First-principles data

Crystal, System, Method, Remark, Result
OH-terminated amorphous SiO₂ (4.1 OH nm⁻²), "HfCl4 adsorbed on a full inhibitor layer of (dimethylamino)dimethyl(3,3,3-trifluoropropyl)silane (bound by SiMe2(C2H4CF3)(NMe2) + H* → SiC5H10F3* + C2H7N; 2.1 per nm²), less one molecule per cell,, 1.45 nm² cell", transition-state theory on rev-vdW-DF2//r2SCAN+rVV10, not checked against measurements; one patch of a glass that a learned potential made; the slab has a lower form; with estimated vibrations, "Arrhenius activation energy Ea,des for desorption of the intact molecule, T = 250 °C 0.72 eV; log10 k_des (k_des in s⁻¹) for desorption of the intact molecule at 150 °C 9.2; log10 k_des (k_des in s⁻¹) for desorption of the intact molecule at 250 °C 10.8; log10 k_des (k_des in s⁻¹) for desorption of the intact molecule at 350 °C 11.9"
clean Ru(101̄0) surface, "MoO2Cl2 adsorbed on a full inhibitor layer of (dimethylamino)trimethylsilane (bound by SiMe3(NMe2) → SiC5H14N* + ½ H2; 2.2 per nm²), less one molecule per cell,, 0.92 nm² cell", transition-state theory on rev-vdW-DF2//r2SCAN+rVV10, not checked against measurements; its electronic state is in doubt; r2SCAN+rVV10's magnetism here may be an artefact; with estimated vibrations, "Arrhenius activation energy Ea,des for desorption of the intact molecule, T = 400 °C 3.53 eV; log10 k_des (k_des in s⁻¹) for desorption of the intact molecule at 250 °C -16.7; log10 k_des (k_des in s⁻¹) for desorption of the intact molecule at 400 °C -9.1; log10 k_des (k_des in s⁻¹) for desorption of the intact molecule at 550 °C -4.3"
"hydroxylated ZrO₂(1̄11) in the monoclinic phase, with 4.5 bridging OH/nm²", "tetrakis(dimethylamido)zirconium adsorbed on a full inhibitor layer of aniline (bound by aniline + OH* → C6H6N* + H2O; 2.3 per nm²), less one molecule per cell,, 1.33 nm² cell", transition-state theory on optB88-vdW//r2SCAN+rVV10, not checked against measurements; with estimated vibrations, "Arrhenius activation energy Ea,des for desorption of the intact molecule, T = 250 °C 1.98 eV; log10 k_des (k_des in s⁻¹) for desorption of the intact molecule at 150 °C 1.7; log10 k_des (k_des in s⁻¹) for desorption of the intact molecule at 250 °C 6.2; log10 k_des (k_des in s⁻¹) for desorption of the intact molecule at 350 °C 9.2"
bare amorphous HfO2, "MoF6 adsorbed, 1.19 nm² cell", transition-state theory on r2SCAN+rVV10, "a lower, reacted state exists; includes a rearrangement of the surface; one patch of a glass that a learned potential made", "Arrhenius activation energy Ea,des for desorption of the intact molecule, T = 250 °C 2.98 eV; log10 of the pre-exponential factor for molecular desorption in s⁻¹ at 250 °C 17.7; log10 k_des (k_des in s⁻¹) for desorption of the intact molecule at 150 °C -17.8; log10 k_des (k_des in s⁻¹) for desorption of the intact molecule at 250 °C -11.0; log10 k_des (k_des in s⁻¹) for desorption of the intact molecule at 350 °C -6.4; log10 k_des (k_des in s⁻¹) for desorption of the intact molecule at 450 °C -3.1"
bare amorphous Al₂O₃ surface, "HfCl4 adsorbed on a full inhibitor layer of aniline (bound by aniline → C6H6N* + H*; 2.7 per nm²), 1.11 nm² cell", transition-state theory on rev-vdW-DF2//r2SCAN+rVV10, not checked against measurements; one patch of a glass that a learned potential made; with estimated vibrations, "Arrhenius activation energy Ea,des for desorption of the intact molecule, T = 250 °C 0.98 eV; log10 k_des (k_des in s⁻¹) for desorption of the intact molecule at 150 °C 7.0; log10 k_des (k_des in s⁻¹) for desorption of the intact molecule at 250 °C 9.2; log10 k_des (k_des in s⁻¹) for desorption of the intact molecule at 350 °C 10.7"
clean (100) surface of TiN, "(1,3-cyclohexadiene)(p-cymene)ruthenium adsorbed on a full inhibitor layer of acetic acid (bound by AcOH → C2H3O2* + ½ H2; 5.6 per nm²), less one molecule per cell,, 1.78 nm² cell", transition-state theory on rev-vdW-DF2//r2SCAN+rVV10, not checked against measurements; with estimated vibrations, "Arrhenius activation energy Ea,des for desorption of the intact molecule, T = 250 °C 0.76 eV; log10 k_des (k_des in s⁻¹) for desorption of the intact molecule at 150 °C 9.9; log10 k_des (k_des in s⁻¹) for desorption of the intact molecule at 250 °C 11.6; log10 k_des (k_des in s⁻¹) for desorption of the intact molecule at 350 °C 12.8"
pristine Si–Co–Si trilayer-terminated CoSi₂(111), "RuO4 adsorbed, 1.10 nm² cell", transition-state theory on rev-vdW-DF2//r2SCAN+rVV10, not checked against measurements, "Arrhenius activation energy Ea,des for desorption of the intact molecule, T = 250 °C 4.87 eV; log10 k_des (k_des in s⁻¹) for desorption of the intact molecule at 150 °C -40.3; log10 k_des (k_des in s⁻¹) for desorption of the intact molecule at 250 °C -29.2; log10 k_des (k_des in s⁻¹) for desorption of the intact molecule at 350 °C -21.7; log10 k_des (k_des in s⁻¹) for desorption of the intact molecule at 450 °C -16.2"
bare W(110), "MoCl5 adsorbed on a full inhibitor layer of benzenethiol (bound by PhSH → C6H5S* + ½ H2; 2.0 per nm²), less one molecule per cell,, 1.48 nm² cell", transition-state theory on r2SCAN+rVV10, not checked against measurements; with estimated vibrations, "Arrhenius activation energy Ea,des for desorption of the intact molecule, T = 400 °C 6.90 eV; log10 of the pre-exponential factor for molecular desorption in s⁻¹ at 400 °C 18.7; log10 k_des (k_des in s⁻¹) for desorption of the intact molecule at 250 °C -47.8; log10 k_des (k_des in s⁻¹) for desorption of the intact molecule at 400 °C -33.0; log10 k_des (k_des in s⁻¹) for desorption of the intact molecule at 550 °C -23.6"